Computed values

1. 4H-SiC(0001), with one H on each top Si atom, after adsorbing 2.0 H per nm², cell area 0.98 nm²: r²SCAN+rVV10 (remark: a rebuilt layer, which a real surface needn't reach; from a provisional projection; on the hexagonally stacked one of this polytype's two terraces) mean ICOHP of the intact back bonds to C before the modification (surface Si bonded to 1 H of the added atoms) -7.13 eV, mean ICOHP of the intact back bonds to C after the modification (surface Si bonded to 1 H of the added atoms) -7.27 eV